Hg3Eu (space group P63/mmc, No. 194), (0001) surface plane, 5.0 Å slab | r2SCAN+SOC (remark: not the ground state; doubtful) | net moment 1.85 μB/atom
Co3RbO6, (010)-oriented film, thickness ≈ 13 Å, indices referred to the ordered cell | r2SCAN | net moment 0.33 μB/atom